Within r2SCAN+rVV10 with HSE06 band edges, the trigonal Pr2O3 (0001)/trigonal Pr2O2Se (0001) heterojunction (remark: 4f levels left out) is found to have a VBO (film − the substrate) of -1.62 eV and a CBO (film − the substrate) of 0.574 eV.
Within r2SCAN+rVV10 with HSE06 band edges, the rhombohedral AlF3 (10-11)/ε-GaSe (0001) heterojunction is found to have a VBO (film − the substrate) of -8.42 eV and a CBO (film − the substrate) of 0.542 eV.
Within r2SCAN+rVV10 with HSE06 band edges, the cubic MgS (100)/cubic BAs (110) heterojunction is found to have a VBO (film − the substrate) of -1.58 eV and a CBO (film − the substrate) of 0.498 eV.
Within r2SCAN+rVV10 with HSE06 band edges, I41/amd ZrSiO4(100) on Pnma Ca3AsN(110) is found to have a VBO (film − the substrate) of -5.42 eV and a CBO (film − the substrate) of -0.561 eV.
the cubic Rb2PtCl6 (110)/cubic MgTe2 (110) heterojunction, fit 2 was studied in r2SCAN+rVV10 with HSE06 band edges, where its VBO (film − the substrate) equals -2.55 eV and its CBO (film − the substrate) equals -1.28 eV.
the trigonal BaMg2P2 (0001)/cubic Si (111) heterojunction, fit 2 was studied in r2SCAN+rVV10 with HSE06 band edges, where its VBO (film − the substrate) equals -1.16 eV and its CBO (film − the substrate) equals -0.521 eV.
the cubic Li2S (111)/cubic K2O (111) heterojunction was studied in r2SCAN+rVV10 with HSE06 band edges, where its VBO (film − the substrate) equals -1.11 eV and its CBO (film − the substrate) equals -0.00147 eV.
Within r2SCAN+rVV10 with HSE06 band edges, the hexagonal AgCoO2 (0001)/marcasite-type OsSb2 (010) heterojunction is found to have a VBO (film − the substrate) of -0.562 eV and a CBO (film − the substrate) of 1.35 eV.
the tetragonal BaS3 (101)/β-ZrMo2O8 (20-1) heterojunction was studied in r2SCAN+rVV10 with HSE06 band edges, where its VBO (film − the substrate) equals 3.54 eV and its CBO (film − the substrate) equals 1.66 eV.
the cubic Mg2Sn (110)/trigonal SiO2 (01-11) heterojunction was studied in r2SCAN+rVV10 with HSE06 band edges, where its VBO (film − the substrate) equals 5.38 eV and its CBO (film − the substrate) equals -2.45 eV.
the tetragonal MgF2 (100)/cubic RuSi (100) heterojunction was studied in r2SCAN+rVV10 with HSE06 band edges, where its VBO (film − the substrate) equals -6.36 eV and its CBO (film − the substrate) equals 2.58 eV.
Within r2SCAN+rVV10 with HSE06 band edges, the orthorhombic Sb2S3 (100)/cubic BaF2 (110) heterojunction, fit 2 is found to have a VBO (film − the substrate) of 3.62 eV and a CBO (film − the substrate) of -3.43 eV.